DFT results

Formula; System; Functional; Remark; Result
amorphous SiO2 with 2.1 OSiMe3/nm² and 2.1 OH/nm²; "band of the antisymmetric Si-O stretch of O bonded to two Si (the highest in wavenumber of 3 such; one mode per cell), 1.5 nm² surface cell"; PBEsol; "not checked against measurements; one small patch, and a learned potential made the glass"; infrared intensity (per cell, field normal to the surface) 330 km/mol
β-Si3N4(0001) with 6.0 NH2/nm² and 6.0 NH/nm²; band of the symmetric N-H stretch of NH2 bonded to Hf (one mode per cell) at the reacting site after the step N-HfCl3* + NH3 → N-HfCl2(NH2)* + HCl (earlier: HfCl4 binds at N-H and loses Cl as HCl), 1.5 nm² surface cell; rev-vdW-DF2; "not checked against measurements; the product may have lower forms"; infrared intensity (per cell, field normal to the surface) 0.7 km/mol
hydroxylated β-Ga2O3(010) (5.8 terminal OH/nm², 5.8 bridging OH/nm²); "band of the bend of OH bonded to Ga (mixed with the bend of OH bonded to two Ga; the 3rd highest in wavenumber of 4 such; one mode per cell), 1.4 nm² surface cell"; rev-vdW-DF2; not checked against measurements; infrared intensity (per cell, field normal to the surface) 10 km/mol
Si(110) surface with all other sites capped by H; band of the bend of SiH bonded to three Si (6 modes per cell) at the reacting site before the step Cl* + H* → HCl(g) (at two bonded surface atoms (Si-Cl and Si-H)), 1.3 nm² surface cell; PBEsol; "not checked against measurements; rough, from few k-points"; infrared intensity (per cell, summed over both in-plane directions) 1400 km/mol
Ge(100)-(2×1), with one H on each dimer atom; "band of the Mo-Cl stretch of Cl bonded to Mo (mixed with the skeletal bend at Mo bonded to Cl, Ge and two O; one mode per cell) at the reacting site after the step Ge-H* + MoO2Cl2 → Ge-MoO2Cl* + HCl, 1.3 nm² cell"; PBEsol; "not checked against measurements; the product may have lower forms"; infrared intensity (per cell, field normal to the surface) 8.4 km/mol
AlN(10-10) slab with a single H adsorbed on every top-layer N and a single NH2 on every top-layer Al; "band of the Al-N stretch of NH2 bonded to Al (mixed with the motion of the slab's own bonds; one mode per cell) at the reacting site after the step N-H* + HfCl4 → N-HfCl3* + HCl, 0.9 nm² surface cell"; rev-vdW-DF2; "not checked against measurements; the product may have lower forms"; infrared intensity (per cell, field normal to the surface) 21 km/mol
OH-terminated α-Al2O3(0001) with 15.3 bridging OH nm⁻²; "band of the bend of CH bonded to two C and Hf (the 5th highest in wavenumber of 8 such; 2 modes per cell) at the reacting site after the step O-H* + Hf(MeCp)2Me(OMe) → O-Hf(MeCp)2(OMe)* + CH4, 1.4 nm² surface cell"; r²SCAN+rVV10; "not checked against measurements; the product may have lower forms"; infrared intensity (per cell, field normal to the surface) 1.8 km/mol
otherwise H-covered 4H-SiC(000-1) with bilayer steps; "band of the antisymmetric deformation of SiH3 bonded to Si (2 modes per cell) at the reacting site after the step SiH4(g) → SiH3* + H* (at an atom of a step's edge and the lower terrace's nearest (bare Si and bare C); with very narrow terraces), 2.6 nm² surface cell"; rev-vdW-DF2; "not checked against measurements; the product may have lower forms"; infrared intensity (per cell, field normal to the surface) 11 km/mol